Simulation summary

Within rev-vdW-DF2 with HSE06 band edges, lithium at the hafnium position in 1T-hafnium(IV) sulfide (chemical potentials referenced to the elemental phases) (remark: not checked against measurements) is found to have an energy of defect formation with the Fermi level at the gap centre of 4.08 eV and a ground-state defect charge for E_F − E_V = E_g/2 of -3 e.
Pd on Zn's site in zinc-blende ZnS [F-43m] (with the pure elements as reservoirs) was studied in rev-vdW-DF2 with HSE06 band edges (remark: not checked against measurements), where its energy of defect formation with the Fermi level at the gap centre equals 2.76 eV and its ground-state defect charge for E_F − E_V = E_g/2 equals 0.00 e.
A gold interstitial in fluorite calcium difluoride (chemical potentials referenced to the elemental phases) was studied in hybrid DFT (HSE06) (remark: a lower state may be missing; not checked against measurements), where its energy of defect formation with the Fermi level at the gap centre equals 5.49 eV, its ground-state defect charge for E_F − E_V = E_g/2 equals 1 e and its ΔE_f(q = +1) with the Fermi energy at the VBM equals 0.77 eV.
Within r²SCAN with HSE06 band edges, carbon at the oxygen position in Aurivillius-phase strontium bismuth tantalum oxide [Cmc2_1] (Wyckoff 8b, 1 × Ta at ⟨d⟩ = 1.89 Å, all Δμ = 0 relative to the elements) (remark: an unsure finite-size correction; a lower state may be missing; not checked against measurements) is found to have an energy of defect formation with the Fermi level at the gap centre of -0.34 eV and a ground-state defect charge for E_F − E_V = E_g/2 of 6 e.
Within rev-vdW-DF2 with HSE06 band edges, Er on In's site in wurtzite InN [P63mc] (with the pure elements as reservoirs) (remark: an unsure finite-size correction; the guest's 4f shell is frozen; not checked against measurements) is found to have an energy of defect formation with the Fermi level at the gap centre of -3.05 eV and a ground-state defect charge for E_F − E_V = E_g/2 of 0.00 e.
Rhodium at the aluminum position in Al8SbAs7 [F-43m] (ordered alloy, 16e Wyckoff site, As3Sb1 coordination, average bond length 2.49 Å, defect-favouring growth limit, μ_Rh = -1.79 eV and μ_Al = -0.54 eV referenced to the pure elements) was studied in r²SCAN with HSE06 band edges (remark: not checked against measurements), where its energy of defect formation with the Fermi level at the gap centre equals 3.37 eV.
Interstitial Ar in luzonite Ga3AlAs4 [P-43m] (an ordered alloy, with the pure elements as reservoirs) was studied in r²SCAN with HSE06 band edges (remark: a lower state may be missing; not checked against measurements), where its energy of defect formation with the Fermi level at the gap centre equals 4.72 eV and its ground-state defect charge for E_F − E_V = E_g/2 equals 0.00 e.
Within rev-vdW-DF2 with HSE06 band edges, potassium at the aluminum position in yttrium aluminum garnet (Y3Al5O12) (Wyckoff site 16a, coordination number 6 with O ligands, mean distance 1.92 Å, each chemical potential equal to the energy per atom of the pure element) (remark: a lower state may be missing; not converged with the cell's size; not checked against measurements) is found to have an energy of defect formation with the Fermi level at the gap centre of 8.08 eV and a ground-state defect charge for E_F − E_V = E_g/2 of -2 e.
Within r²SCAN with HSE06 band edges, a chlorine interstitial in Al7ScN8 [Cm] (ordered alloy, chemical potentials referenced to the elemental phases) (remark: a lower state may be missing; not converged with the cell's size; not checked against measurements) is found to have an energy of defect formation with the Fermi level at the gap centre of 4.99 eV and a ground-state defect charge for E_F − E_V = E_g/2 of 1 e.
Aluminum at the magnesium position in Zn7MgSe8 [F-43m] (ordered alloy, chemical potentials referenced to the elemental phases) was studied in rev-vdW-DF2 with HSE06 band edges (remark: not checked against measurements), where its energy of defect formation with the Fermi level at the gap centre equals 0.48 eV and its ground-state defect charge for E_F − E_V = E_g/2 equals 1 e.
Boron at the phosphorus position in Al3InP4 [P-43m] (ordered alloy, chemical potentials referenced to the elemental phases) was studied in hybrid DFT (HSE06) (remark: not checked against measurements), where its energy of defect formation with the Fermi level at the gap centre equals 3.79 eV, its ground-state defect charge for E_F − E_V = E_g/2 equals -2 e, its ΔE_f(q = +1) with the Fermi energy at the VBM equals 4.36 eV, its ΔE_f(q = 0) with the Fermi energy at the VBM equals 4.42 eV, its ΔE_f(q = -1) with the Fermi energy at the VBM equals 5.03 eV and its ΔE_f(q = -2) with the Fermi energy at the VBM equals 6.19 eV.
Lithium at the magnesium position in ZnMgSe2 [P-4m2] (ordered alloy, chemical potentials referenced to the elemental phases) was studied in hybrid DFT (HSE06) (remark: not checked against measurements), where its energy of defect formation with the Fermi level at the gap centre equals 0.89 eV, its ground-state defect charge for E_F − E_V = E_g/2 equals -1 e, its ΔE_f(q = +1) with the Fermi energy at the VBM equals 1.46 eV and its ΔE_f(q = -1) with the Fermi energy at the VBM equals 2.37 eV.
Niobium at the beryllium position in wurtzite beryllium monoxide [P6_3mc] (chemical potentials referenced to the elemental phases) was studied in r²SCAN with HSE06 band edges (remark: not converged with the cell's size; not checked against measurements), where its energy of defect formation with the Fermi level at the gap centre equals 7.08 eV and its ground-state defect charge for E_F − E_V = E_g/2 equals 1 e.
Lithium at the molybdenum position in rhombohedral moly disulfide (chemical potentials referenced to the elemental phases) was studied in hybrid DFT (HSE06) (remark: a hybrid suits this metal reservoir poorly; not checked against measurements), where its energy of defect formation with the Fermi level at the gap centre equals 4.53 eV, its ground-state defect charge for E_F − E_V = E_g/2 equals -1 e, its ΔE_f(q = 0) with the Fermi energy at the VBM equals 5.07 eV, its ΔE_f(q = -1) with the Fermi energy at the VBM equals 5.18 eV, its ΔE_f(q = -2) with the Fermi energy at the VBM equals 5.91 eV and its ΔE_f(q = -3) with the Fermi energy at the VBM equals 7.14 eV.
Platinum at the aluminum position in Al3InAs4 [P-43m] (ordered alloy, chemical potentials referenced to the elemental phases) was studied in hybrid DFT (HSE06) (remark: a hybrid suits this metal reservoir poorly; not checked against measurements), where its energy of defect formation with the Fermi level at the gap centre equals 2.18 eV, its ground-state defect charge for E_F − E_V = E_g/2 equals -1 e, its ΔE_f(q = +1) with the Fermi energy at the VBM equals 1.82 eV, its ΔE_f(q = 0) with the Fermi energy at the VBM equals 2.29 eV, its ΔE_f(q = -1) with the Fermi energy at the VBM equals 3.25 eV and its ΔE_f(q = -2) with the Fermi energy at the VBM equals 4.98 eV.
Within hybrid DFT (HSE06), an oxygen interstitial in AlGa3P4 [P-43m] (ordered alloy, chemical potentials referenced to the elemental phases) (remark: a lower state may be missing; not checked against measurements) is found to have an energy of defect formation with the Fermi level at the gap centre of -1.66 eV, a ground-state defect charge for E_F − E_V = E_g/2 of 0.00 e, a ΔE_f(q = 0) with the Fermi energy at the VBM of -1.66 eV and a ΔE_f(q = -2) with the Fermi energy at the VBM of 2.59 eV.
Pb on La's site in cubic La2O3 [Ia-3] (on the 8a site with 6 O neighbours at a mean 2.45 Å, with the pure elements as reservoirs) was studied in hybrid DFT (HSE06) (remark: a hybrid suits this metal reservoir poorly; not checked against measurements), where its energy of defect formation with the Fermi level at the gap centre equals 6.71 eV, its ground-state defect charge for E_F − E_V = E_g/2 equals -1 e, its ΔE_f(q = +1) with the Fermi energy at the VBM equals 5.13 eV, its ΔE_f(q = -1) with the Fermi energy at the VBM equals 9.18 eV, its ΔE_f(q = -2) with the Fermi energy at the VBM equals 13.72 eV and its ΔE_f(q = -3) with the Fermi energy at the VBM equals 18.33 eV.
Within r²SCAN+rVV10 with HSE06 band edges, chlorine at the tellurium position in zinc-blende cadmium(II) telluride (chemical potentials referenced to the elemental phases) (remark: not checked against measurements) is found to have an energy of defect formation with the Fermi level at the gap centre of -0.66 eV and a ground-state defect charge for E_F − E_V = E_g/2 of 1 e.
Within hybrid DFT (HSE06), silicon at the tellurium position in CdMg3Te4 [P-43m] (ordered alloy, chemical potentials referenced to the elemental phases) (remark: not checked against measurements) is found to have an energy of defect formation with the Fermi level at the gap centre of 4.39 eV, a ground-state defect charge for E_F − E_V = E_g/2 of 0.00 e, a ΔE_f(q = +4) with the Fermi energy at the VBM of 2.07 eV, a ΔE_f(q = +2) with the Fermi energy at the VBM of 2.64 eV, a ΔE_f(q = 0) with the Fermi energy at the VBM of 4.39 eV and a ΔE_f(q = -1) with the Fermi energy at the VBM of 5.77 eV.
A copper interstitial in inverse spinel dizinc stannate [P4_122] (chemical potentials referenced to the elemental phases) was studied in hybrid DFT (HSE06) (remark: a lower state may be missing; not checked against measurements), where its energy of defect formation with the Fermi level at the gap centre equals 1.12 eV, its ground-state defect charge for E_F − E_V = E_g/2 equals 2 e, its ΔE_f(q = +2) with the Fermi energy at the VBM equals -2.19 eV and its ΔE_f(q = +1) with the Fermi energy at the VBM equals -0.30 eV.
A molybdenum interstitial in Al3GaP4 [P-43m] (ordered alloy, chemical potentials referenced to the elemental phases) was studied in r²SCAN with HSE06 band edges (remark: a lower state may be missing; not checked against measurements), where its energy of defect formation with the Fermi level at the gap centre equals 2.99 eV and its ground-state defect charge for E_F − E_V = E_g/2 equals 1 e.
Potassium at the tungsten position in 2H-tungsten(IV) sulfide (chemical potentials referenced to the elemental phases) was studied in hybrid DFT (HSE06) (remark: not converged with the cell's size; a lower state may be missing; a hybrid suits this metal reservoir poorly; not checked against measurements), where its energy of defect formation with the Fermi level at the gap centre equals 7.30 eV and its ground-state defect charge for E_F − E_V = E_g/2 equals -2 e.
Lead at the barium position in rhombohedral barium metatitanate (chemical potentials referenced to the elemental phases) was studied in rev-vdW-DF2 with HSE06 band edges (remark: not checked against measurements), where its energy of defect formation with the Fermi level at the gap centre equals 4.34 eV and its ground-state defect charge for E_F − E_V = E_g/2 equals 0.00 e.
A lithium interstitial in galena (lead monosulfide) (chemical potentials referenced to the elemental phases) was studied in rev-vdW-DF2 with HSE06 band edges (remark: a lower state may be missing; not checked against measurements), where its energy of defect formation with the Fermi level at the gap centre equals -0.72 eV and its ground-state defect charge for E_F − E_V = E_g/2 equals 1 e.